{"formula": "α-SnO", "sg": "P4/nmm", "case": "H–F defect pair (Hᵢ–F_{O}), charge 0, C2 but nearly C2v symmetry, local vibrational mode: the highest of 3", "xc": "RPBE at r²SCAN's lattice", "harmonic wavenumber [cm⁻¹]": 1406}
{"formula": "amorphous In-Ga-Zn oxide (In:Ga:Zn = 2:1:3)", "case": "O atom (bonded to 4 Zn; 3.19 Å from the defect) at an O vacancy holding one H (charge -1; as H on metal; the missing O was bonded to 1 In and 3 Zn; nearest metals Zn at 2.0 Å, Zn at 2.2 Å, In at 2.2 Å, Zn at 2.4 Å and Zn at 3.2 Å)", "xc": "r²SCAN", "remark": "not checked against measurements; a learned potential made the glass; it may ionize in a larger cell; metals trap two of the electrons, and in HSE06 such forms are almost never as stable as charge +1; without the cell's charged background, about 0.2 eV higher per unit of positive charge; with the core hole its sign may differ", "initial-state O 1s binding energy relative to the average for oxygen in the defect-free film [eV]": 0.08, "initial-state oxygen 1s core-electron binding energy minus that of the same atom without the defect [eV]": 0.23}
{"formula": "aqueous H2O attack on the Si-O bond of the Si(CH₂CH₂CF₃)(CH₃)₂-OSiH₃ cluster (silylated oxide or low-k film model)", "case": "3 additional explicit water molecules, pure water, associative mechanism", "xc": "PBE0-D3(BJ)/SMD//B3LYP-D4", "remark": "this method missed its lab check", "ΔG(separated reactants → reactant complex) at 25 °C [kJ mol⁻¹]": 22.3, "Gibbs free energy change at 25 °C from the separated reactants to transition state 1 (Si-O bond-forming step) [kJ mol⁻¹]": 149.7, "free energy ΔG of the reaction intermediate referenced to infinitely separated reactants (adduct, 25 °C) [kJ mol⁻¹]": 142.2, "Gibbs energy of the Si–O cleavage/H-transfer transition state TS2 at 25 °C relative to the reactants at infinite separation [kJ mol⁻¹]": 145.2, "ΔG of the product complex vs. separated reactants (25 °C) [kJ mol⁻¹]": 27.1}
{"formula": "aminated m-HfO₂(001) (3.8 μ-NH₂ nm⁻², 3.8 μ-OH nm⁻²)", "case": "surface Hf atom (bonded to 5 O and N, and to Cl of the adsorbate; 1.3 Å below the adsorbate-free surface's top heavy atom; one of 2 alike) beside intact adsorbed HfCl4, surface concentration Γ = 0.95 nm⁻²", "xc": "HSE06 ΔSCF on r²SCAN+rVV10 geometries", "remark": "its lab check passed, but had no case like this; the surface is metastable, as it has a lower form; its calibration, in a metal, may not carry over; less sure for a transition metal in a compound", "Hf 4f7/2 binding energy (referenced to the vacuum level of the adsorbate-free surface, calibrated to one measured line) [eV]": 20.53}
{"formula": "H/Ru(0001) (1 ML, fcc hollow)", "case": "N atom (in a molecule with no bond to the surface; bonded to 2 N) of intact adsorbed benzotriazole, surface concentration Γ = 0.99 nm⁻²", "xc": "PBEsol ΔSCF on r²SCAN+rVV10 geometries", "remark": "not checked against measurements; a charge-transfer final state, so the main line may lie higher", "core-level N 1s binding-energy shift (relative to N bonded to 2 N in gaseous benzotriazole, after adding the adsorbate-free surface's work function) [eV]": -1.54}
{"formula": "Mo₃Si", "sg": "Pm3̄n", "case": "Ag interstitial (Agᵢ)", "xc": "optB86b-vdW on r²SCAN geometries", "remark": "not checked against measurements; it pushes an atom of Si off its site", "solution energy of Ag relative to bulk Ag [eV]": 7.69}
{"formula": "alpha-quartz SiO₂", "case": "Li–Mg defect pair (Liᵢ–Mg_{Si}), charge +1, spin 1, about C2 symmetry, nucleus: Si with 4 O at 1.60 to 1.64 Å, 3.3 Å from the atom with the most spin, mean of 2 alike", "xc": "HSE06", "remark": "the ground state is unsure; the isotropic part lacks core polarization", "²⁹Si isotropic hyperfine coupling constant [MHz]": 0.60, "²⁹Si anisotropic hyperfine parameter b (with A∥ = a + 2b) [MHz]": -0.26}
{"formula": "amorphous mixed oxide of indium, gallium and zinc in the atomic proportions 2:1:2", "case": "Ga atom (neighbours O at 1.86, 1.94, 1.95 and 2.01 Å; H at 1.71 Å; nearest metal Zn at 2.87 Å; 1.71 Å from the defect) at an O vacancy holding one H (charge -1; as H on metal; the missing O was bonded to 2 In and 1 Ga; nearest metals Ga at 1.6 Å, In at 1.6 Å, In at 2.8 Å, Ga at 3.2 Å and Zn at 3.5 Å)", "xc": "HSE06 ΔSCF on r²SCAN geometries", "remark": "not checked against measurements; a learned potential made the glass; it may ionize in a larger cell; metals trap two of the electrons, and in HSE06 such forms are almost never as stable as charge +1; without the cell's charged background, about 0.2 eV higher per unit of positive charge", "Ga 2p core-level shift (CLS) from the mean Ga binding energy in the pristine film [eV]": -0.29}